Computed values

PBEsol on HSE06 geometries gives a Ni-for-Al substitution in α-aluminum oxide (charge -2, spin 1/2, about C1 symmetry, nucleus: Al with 6 O at 1.81 to 2.07 Å, 2.76 Å from the atom with the most spin) (remark: the isotropic part lacks core polarization) a ²⁷Al Fermi contact coupling A_iso of -2.25 MHz and a b(²⁷Al) = (A∥ − A_iso)/2 of 0.90 MHz. r²SCAN on HSE06 geometries predicts that a Mn-for-Al substitution in wurtzite aluminum nitride (space group P63mc, no. 186) (charge +1, spin 3/2, about Cs symmetry, nucleus: Al with 4 N at 1.87 to 1.89 Å, 3.16 Å from the atom with the most spin, mean of 2 alike) (remark: the isotropic part lacks core polarization) has a ²⁷Al Fermi contact coupling A_iso of 6.73 MHz and a b(²⁷Al) = (A∥ − A_iso)/2 of 0.83 MHz.